Calculated properties

Formula & Space group & System & Theory & Calculated band-gap energy [eV] \\
\hline
ScAlO3 & R3 & -1.5% biaxial strain in the (0001) plane & DFT (PBEsol) & 4.49 \\